First-principles data

Crystal & System & Method & Remark & Result \\
\hline
vacuum-separated Hf$_{0.5}$Zr$_{0.5}$O$_{2}$ (001) slab containing 7 cation planes and constructed from the non-centrosymmetric orthorhombic structure (space group Pca2_1) & clean slab, c as the polar axis, Hf layers alternating with Zr layers, sides named by the initial, as-cut polarization & r2SCAN+rVV10 & not checked against measurements; the film left that phase as it relaxed, and what it became depends on the search & ECN of cation layer 7 from the P+ surface 4.9 \\
vacuum-separated HfO$_{2}$ (011) slab containing 8 cation planes and constructed from the non-centrosymmetric orthorhombic structure (space group Pca2_1) & P ∥ c, 3 NH$_{3}$(ads) per face, 37 Å² cell & r2SCAN+rVV10 & not checked against measurements & ECN of cation layer 7 from the P+ surface 6.6; ECN of cation layer 8 from the P+ surface 6.8 \\